Calculations on one Se atom on a free-standing h-BN sheet, one layer thick, with a 21.8° tilt boundary of pentagonal and heptagonal rings containing B–B bonds (relaxed defect not equivalent on both faces, the upper face chosen by convention) with HSE06-D3(BJ) on r2SCAN+rVV10 geometries (remark: r2SCAN+rVV10 missed the one such barrier measured; bonds of the sheet break open; the atom probably desorbs more easily than it passes; partly strain, at r2SCAN+rVV10's lattice constant) yield an activation energy for crossing the sheet downward from its landing site of 5.64 eV and a penetration barrier from the lower side, relative to the initially adsorbed state of 4.84 eV.
Calculations on the (Na_Mg + N_O) complex in MgO (charge -1, spin 1/2, about C4v symmetry, nucleus: N with 5 Mg at 2.10 to 2.12 Å and 1 Na at 2.21 Å, part of the defect and with the most spin) with PBEsol on HSE06 geometries yield a ¹⁴N isotropic hyperfine coupling constant of 13.7 MHz, a ¹⁴N anisotropic hyperfine constant b (A∥ = a + 2b) of 34.1 MHz, a ¹⁴N nuclear quadrupole coupling constant of 6.15 MHz and a Voronoi spin population of the atom of 0.749 electrons.
With RPBE on r2SCAN geometries, we obtain for one impact of a neutral 25 eV Kr atom on a-SiO2 bearing 4.1 Si–CH3 groups per nm² (normal incidence, aimed 0.1 Å from the highest Si atom, on a line passing 1.28 Å from H 1.7 Å above the top and 1.40 Å from C 0.8 Å above the top, slab at 0 K) (remark: not checked against measurements; one trajectory, not a mean; a learned potential made the glass; too near zero to tell its sign) an energy of the relaxed post-impact slab and all outgoing species at rest, relative to the initial slab plus the isolated projectile of 0.14 eV.
With HSE06 on r2SCAN geometries, we obtain for a Ga atom (bonded to 4 O; to 5 O without the defect; 2.13 Å from the defect) at an O vacancy (charge +2; the missing O was bonded to 3 Ga; nearest metals Ga at 2.0 Å, Ga at 2.1 Å, Ga at 2.2 Å, In at 3.2 Å and Ga at 3.7 Å) in non-crystalline In-Ga oxide of metal composition In:Ga = 1:2 (remark: such values missed their lab check; a learned potential made the glass; includes a lasting rearrangement of the glass) a ⁷¹Ga quadrupolar coupling constant C_Q of -20.1 MHz.
Calculations on Ge on Al's site next to S on N's site in wurtzite AlN (space group P63mc) (charge -1, spin 1/2, about Cs symmetry, nucleus: N with 4 Al at 1.81 to 2.03 Å, 2.57 Å from the atom with the most spin) with DD-PBE0 on HSE06 geometries yield a ¹⁴N isotropic hyperfine coupling constant of 6.22 MHz, a ¹⁴N anisotropic hyperfine constant b (A∥ = a + 2b) of 1.51 MHz, a ¹⁴N nuclear quadrupole coupling constant of -1.04 MHz and a Voronoi spin population of the atom of 0.027 electrons.
Calculations on an In atom (bonded to 6 O; 3.39 Å from the defect) at an O vacancy (charge 0; the missing O was bonded to 2 In and 2 Zn; nearest metals In at 1.8 Å, Zn at 1.8 Å, Zn at 2.5 Å, In at 2.7 Å and Zn at 3.1 Å) in non-crystalline In-Zn oxide of metal composition In:Zn = 1:2 with r²SCAN (remark: such values missed their lab check, which had only other elements; a learned potential made the glass) yield a ¹¹⁵In quadrupole coupling C_Q (eQV_zz/h) of 126 MHz and a quadrupolar asymmetry parameter ηQ of 0.66.
Calculations on the band of the antisymmetric C-H stretch of CH3 bonded to N (mixed with the symmetric C-H stretch of CH3 bonded to N; the 3rd highest in wavenumber of 3 such; one mode per cell) at the reacting site after the step Hf(NMe2)4 → Hf(NMe2)3* + NMe2* on bare GaN(10-10) surface with no adsorbates (A_cell = 1.0 nm²) with r2SCAN+rVV10 (remark: the product may have lower forms) yield a harm. freq. of 2950 cm^-1 and a fundamental frequency in the Morse oscillator model of 2819 cm^-1.
Calculations on the (F_O + Cl_O) complex in alpha-Al2O3 (space group R-3c) (charge -1, spin 1/2, about C1 symmetry, nucleus: Cl with 4 Al at 2.20 to 2.43 Å and 1 F at 2.37 Å, part of the defect, 2.43 Å from the atom with the most spin) with DD-PBE0 on HSE06 geometries (remark: this charge is never the stable one) yield a quadrupolar coupling constant CQ of chlorine-35 of 15.4 MHz and a Voronoi spin population of the atom of 0.022 electrons.
Calculations on outward diffusion of S at the Si-terminated NbSi2(10-12) surface (1.0 S atoms/nm², from its most stable site up to 2.15 Å deep to that on the surface) with r2SCAN+rVV10 on rescaled rev-vdW-DF2 geometries (remark: not checked against measurements; a host atom moved far off its site; metastable, as a structure with a displaced host atom lies over 1 eV lower; a lower route may have been missed; the saddle leads to a state with a displaced host atom) yield an overall classical barrier height (ZPE excluded) of 0.23 eV.
Calculations on an In atom (bonded to 5 O at 2.06 to 2.27 Å and 1 F at 2.37 Å; bonded to the added F; 2.6 Å into the amorphous InGaZnO4 from the interface) at an O vacancy with added F (charge +1; 1.9 Å into the amorphous InGaZnO4 from the interface) in a stack of amorphous SiO2 on amorphous InGaZnO4 (model 2) with HSE06 ΔSCF (remark: atoms' shifts narrowly missed their lab check; one small model of the interface) yield an In 3d binding energy shift with respect to the same atom without the defect of 0.31 eV.
With TASK on r2SCAN geometries, we obtain for cubic BN (F-43m) with a 6.25% C fraction on the N sublattice (5.3×10²¹ cm⁻³) (neutral dopants arranged periodically, fixed undoped r2SCAN cell, without spin-orbit interaction) (remark: not checked against measurements) a shift of the lowest VBM sublevel (doped − undoped) of -1.278 eV, a share of the valence-band-edge spectral weight in the lowest split level of 14 %, a doping-induced shift of the second-lowest sublevel of the split valence band edge of 0.594 eV and a spectral weight of the second-lowest VBM-derived level of 84 %.
Calculations on a Ga atom (bonded to 5 O; 3.22 Å from the defect) at an O vacancy holding one H (charge -1; as H on metal; the missing O was bonded to 1 In, 1 Ga and 2 Zn; nearest metals Ga at 1.8 Å, Zn at 2.1 Å, In at 2.4 Å, Zn at 2.7 Å and Ga at 3.2 Å) in amorphous InGaZnO_x (In/Ga/Zn molar ratio 3/2/1) with HSE06 on r2SCAN geometries (remark: such values missed their lab check; a learned potential made the glass; it may ionize in a larger cell; metals trap two of the electrons, and in HSE06 such forms are almost never as stable as charge +1; the sign means little, as η is near 1) yield a ⁷¹Ga quadrupolar coupling constant C_Q of -7.9 MHz.